Sc₂HfPd₃Ge₃ (space group Amm2), neutral germanium vacancy defect (next to 2 Hf, 3 Pd and 4 Sc), 36-atom host supercell, chemical potentials taken from the elemental phases | PET-OMAD-S (machine-learned potential) | defect formation energy: 2.94 eV
Au3Ag2In (space group Pmmn), (100) surface, 4.8 Å film | WC (remark: doubtful: it includes the strain energy of another functional's geometry) | γ_surf: 1.08 J/m²
Ta₈Nb (space group I4/mmm) | PBEsol | bulk modulus: 204 GPa
Sr₅Pb₃F (space group Fmmm), neutral lead vacancy defect (9-fold site), 36-atom simulation cell | r²SCAN+SOC | near-Fermi-level density of states (DOS, window half-width ≈ 0.4 eV): 0.411 states/eV per atom